{"formula": "Pu₃K₅O₁₂", "sg": "P6̄2m", "xc": "r²SCAN", "net magnetization [Bohr magnetons per atom]": 0.25}
{"formula": "La2Co2Al", "sg": "C2/c", "xc": "r²SCAN", "net magnetization [Bohr magnetons per atom]": 0.00}